First-principles data

| formula | case | method | remark | activation barrier from the adsorbed reactant [eV] |
|---|---|---|---|---|
| reaction Al(hfac)Cl2* → AlCl2* + hfac* on Al/Cu-terminated θ-CuAl2(101) | hfac: hexafluoroacetylacetonate | RPBE//rev-vdW-DF2 | the surface itself rearranges; DFT didn't follow the whole path; the reactant is unbound in this method, so this means little | 1.01 |
| the reaction CH2OH* → CHOH* + H* on Ir(100) | - | rev-vdW-DF2 | this method missed its lab check; the saddle is mainly another motion than the bond's breaking | 0.34 |